{"formula": "As₃In₆NP₂", "sg": "P3m1", "xc": "LDA", "energy of formation [eV/atom]": -0.09}
{"formula": "ordered In₀.₅Ga₀.₅P₀.₅As₀.₅", "sg": "P3m1", "case": "P = 2 GPa", "xc": "PET-OMAD-S (machine-learned potential)", "volume [Å³/atom]": 23.4}